{"compound": "a-GaZnO (Ga:Zn = 5:1)", "system": "O atom (bonded to 2 Ga and 2 Zn at 1.89 to 2.11 Å), pristine, quenched model 8", "method": "LAK on r2SCAN geometries", "remark": "such values missed their lab check; a learned potential made the glass", "¹⁷O quadrupolar coupling constant C_Q [MHz]": 3.36}